HISS gives interstitial N near the interface of amorphous SiO2 on amorphous InGaZnO4 (1.8 Å into the amorphous InGaZnO4 from interface 2, bonded to 1 Ga + 2 O at charge +3, bonded to 1 In + 1 O + 1 Si + 1 Zn at charge -1) (remark: one site in one model; the same calculation in HSE06 missed its lab check) a Fermi level above the amorphous InGaZnO4 VBM at which charge states +1 and 0 have equal formation energy of 2.38 eV.

HISS gives substitutional C on an O site with added H near the amorphous Al2O3/amorphous InGaZnO4 interface (2.8 Å into the a-InGaZnO4 from interface 1) (remark: one site in one model; one charge is only metastable; the passivant doesn't stay bonded at the defect; includes a wider rearrangement of the stack; an unsure charge correction; its depth differs with its charge; the same calculation in HSE06 missed its lab check) a Fermi level above the amorphous InGaZnO4 VBM at which charge states +5 and +4 have equal formation energy of 4.61 eV.